the gas-phase silylation TaH3Cp2 + Si2H6 → TaH2(SiH3)Cp2 + SiH4 / ωB97X-D3(BJ) / distance between the newly bonded Ta and Si atoms in the first product 2.58 Å / Mayer bond order of the new Ta-Si bond in the first product 0.92 / Hirshfeld charge q(Ta) in the first product 0.25 e / Si-H distance (new bond, second product) 1.48 Å / BO_Mayer(Si–H) of the new bond in product 2 0.96 / Hirshfeld (stockholder) charge on the second product's Si atom 0.29 e